First-principles data

With GGA-PBEsol, we obtain for a CuInP2S6 monolayer (CuInP2S6-type) (at +4% biaxial strain, in a form with the mobile ion in the middle plane, moved towards the phosphorus, on the polar form's lattice) (remark: not checked against measurements) an energy difference ΔE vs. the polar structure of 282.57 meV per 10-atom cell.